compound & system & functional & shortest donor-H-to-acceptor distance in S-H···O hydrogen bonds from the adsorbate [Å] & largest Δd(S-H) on adsorption [Å] \\
\hline
SH on hydroxylated α-cristobalite SiO$_2$(101) with 4.9 Q3 silanols per nm² & coverage 0.61 × 10¹⁴ cm⁻², molecular state & r2SCAN+rVV10 & 2.14 & 0.008 \\